First-principles data

When a Ta(W) center (site 2 of 2) in W2TiMoSe8 (Cm, No. 8) (substituted fraction x = 1/4) is calculated with PET-MAD-S 1.6 (machine-learned potential) (remark: doubtful: it includes the strain energy of another functional's geometry), the substitution energy E_sub is -1.1 eV.

We ran DFT-r2SCAN on LaZrPd6 (P4/mmm, No. 123) and found that its unit-cell parameter a is 4.097 Å and its lattice parameter c is 8.207 Å.

We ran DFT-HSE06 on the (100) surface of AcZnPO (P4/nmm, No. 129) (thickness t = 18.3 Å) and found that its calculated VBM–CBM gap is 1.6 eV.

When the (11-20) surface of Ba2AgSi (R3m, No. 160) (thickness t = 9.1 Å) is calculated with DFT (LDA), the density of electronic states g(E) within roughly 0.2 eV on either side of the Fermi level is 0.748 states/eV per atom.

When YScCr2O8 (I-4m2, No. 119) is calculated with PET-OMat-S (machine-learned potential) (remark: without LO-TO splitting), the highest-frequency Γ mode without LO–TO splitting is 863 cm-1.

When the (0001) surface of Rh2Pt (P-3m1, No. 164) (thickness t = 19.9 Å) is calculated with WC, the density of electronic states g(E) within roughly 0.2 eV on either side of the Fermi level is 1.700 states/eV per atom.

We ran DFT-r2SCAN on TaAs (Pnma, No. 62) and found that its unit-cell parameter a is 6.261 Å, its lattice constant b is 3.511 Å, its lattice parameter c is 6.484 Å, its crystal density is 11.92 g/cm^3, its average nearest-neighbor distance is 2.569 Å and its mean interatomic distance between tantalum and its 8 nearest neighbouring atoms is 2.741 Å.

We ran DFT-HSE06 on the (010) surface of CdGePAs (Cc, No. 9) (thickness t = 4.1 Å) and found that its calculated minimum direct energy gap is 1.706 eV.

We ran SevenNet-l3i5+D3(BJ) (machine-learned potential) on ordered Cd0.375Hg0.625O (P1, No. 1) and found that its cell volume per atom is 15 Å3/atom.

We ran optB88-vdW on a Ta(Nb) center (16-fold site) in Nb (P63/mmc, No. 194) (substituted fraction x = 1/36) (remark: doubtful: it includes the strain energy of another functional's geometry) and found that its substitution energy E_sub is 0.1 eV.

When PtPdNi2 (R3m, No. 160) is calculated with DFT-HSE06, the density of electronic states g(E) within roughly 0.2 eV on either side of the Fermi level is 0.404 states/eV per atom, the near-EF spin polarization is -37.07 % and the maximum spin magnetic moment on a single atom is 1.237 μ_B.

When the (10-10) surface of MoPd5 (P-62m, No. 189) (thickness t = 4.1 Å) is calculated with DFT-r2SCAN, the surface energy per unit area is 2.0 J m-2.

When a neutral Al vacancy (next to 1 Al) in Ca5Al4 (C2/m) (36-atom cell) is calculated with HISS, the density of electronic states g(E) within roughly 0.4 eV on either side of the Fermi level is 0.498 states/eV per atom.

When a Sr(Ba) center (site 1 of 2) in NaBa3Ru2O9 (P-3m1, No. 164) (substituted fraction x = 1/6) is calculated with DFT-PBEsol, the density of electronic states g(E) within roughly 0.4 eV on either side of the Fermi level is 0.605 states/eV per atom.

When the (001) surface of CaAgGe2 (Pnma, No. 62) (thickness t = 11.1 Å) is calculated with DFT-r2SCAN, the calculated VBM–CBM gap is 0.0 eV.

We ran r2SCAN+rVV10 on a V(Sb)^× center in YPb2SbO6 (C2/m, No. 12) (cell size N_atoms = 40) and found that its calculated largest gap near EF is 1.594 eV and its calculated HOMO-LUMO energy gap ΔEHL is 0.000 eV.

We ran DFT-HSE06 on a V(Se)^× center in a sheet of SbSe2 (48-atom cell, Se-rich growth conditions) (remark: doubtful: it includes the strain energy of another functional's geometry) and found that its formation energy is -0.5 eV.

When the (11-20) surface of Ru (R-3m, No. 166) (thickness t = 6.7 Å) is calculated with DFT-HSE06, the density of electronic states g(E) within roughly 0.2 eV on either side of the Fermi level is 0.866 states/eV per atom.

When a Mn(Rh) center in VRh3 (Pm-3m, No. 221) (substituted fraction x = 1/24) is calculated with DFT-PBEsol, the substitution energy E_sub is 0.4 eV.

When a V(N)^× center (site 7 of 7) in YSc5InN7 (Cm, No. 8) (28-atom supercell, referenced to the pure elements) is calculated with DFT (LDA) (remark: doubtful: it includes the strain energy of another functional's geometry), the formation energy is 4.1 eV.

We ran SG4 on Hf3S4Te2 (C2/m, No. 12) and found that its density of electronic states g(E) within roughly 0.2 eV on either side of the Fermi level is 0.147 states/eV per atom.

When MgScAu (P-62m, No. 189) is calculated with DFT-r2SCAN, the unit-cell parameter a is 7.390 Å and the lattice parameter c is 3.818 Å.

We ran DFT-r2SCAN on Pb substituting for Si (4-fold site) in La2Cu4ZnSi3 (C222) (1 in 9) and found that its substitution energy E_sub is 0.6 eV.

We ran DFT-r2SCAN on the (11-20) surface of AuCoS2 (P63/mmc) (6.6 Å film) and found that its average nearest-neighbor distance is 2.199 Å, its distance between the top and bottom atomic planes of the slab is 5.056 Å and its min. internuclear distance is 2.126 Å.